compound & functional & remark & result \\
\hline
Pt(001) deposited on rock salt-type CaO(001) & r²SCAN+rVV10 & this method failed a lab check: a work of adhesion's change between two substrates & ideal work of separation (W$_{sep}$) 1.24 J m-2; W$_{adh}$ (upper limit 2 × metal surface energy) 1.24 J m-2; wetting angle 120 degrees \\
InP/MgSe on InP(110) & HSE06 with spin–orbit coupling & - & barrier height for holes going from InP to MgSe 1.40 eV; computed E$_g$(InP) 1.38 eV; computed E$_g$(MgSe) 3.53 eV \\
bcc Ta(100) on cubic RuSi(100), fit 2 & r²SCAN+rVV10 & this method failed a lab check: work of separation & separation work 5.03 J m-2 \\
Fm-3m NaBr(100) on Fm-3m SrS(100) & r²SCAN+rVV10 & - & separation work 0.718 J m-2; minimum atom–atom distance between film and substrate 2.87 Å; interface dipole 0.174 eV \\
Fm-3m Co2FeGa(111) on P63/mmc Mg(0001) & r²SCAN+rVV10 & - & separation work 2.72 J m-2; minimum atom–atom distance between film and substrate 2.47 Å; ΔΦ (Co$_2$FeGa relative to Mg) 0.609 eV \\
junction between Zn$_{0.875}$Mg$_{0.125}$S$_{0.9375}$Te$_{0.0625}$ and AlP, pseudomorphic on ZnS(110) & HSE06 with spin–orbit coupling & - & barrier height for holes going from Zn$_{0.875}$Mg$_{0.125}$S$_{0.9375}$Te$_{0.0625}$ to AlP -0.398 eV; computed E$_g$(Zn$_{0.875}$Mg$_{0.125}$S$_{0.9375}$Te$_{0.0625}$) 2.95 eV; computed E$_g$(AlP) 2.02 eV \\
junction between In$_x$Ga$_{1-x}$As (x = 0.3125) and In$_x$Ga$_{1-x}$As (x = 0.1875), pseudomorphic on GaAs(001) & HSE06 with spin–orbit coupling & - & barrier height for electrons going from In$_{0.3125}$Ga$_{0.6875}$As to In$_{0.1875}$Ga$_{0.8125}$As 0.102 eV; barrier height for holes going from In$_{0.3125}$Ga$_{0.6875}$As to In$_{0.1875}$Ga$_{0.8125}$As 0.0544 eV; computed E$_g$(In$_{0.3125}$Ga$_{0.6875}$As) 0.878 eV; computed E$_g$(In$_{0.1875}$Ga$_{0.8125}$As) 1.03 eV \\
antiperovskite Ti$_3$InN(100) on cubic InSb(100) & r²SCAN+rVV10 & this method failed a lab check: work of separation & separation work 1.96 J m-2 \\